DFT results

We ran PBEsol+SOC on LaCo2SbAs (space group Fmm2) (remark: doubtful: it includes the strain energy of another functional's geometry) and found that its mixing energy relative to LaCo<sub>2</sub>As<sub>2</sub> and LaCo<sub>2</sub>Sb<sub>2</sub> in the I4/mmm structure is 6.747 meV per atom.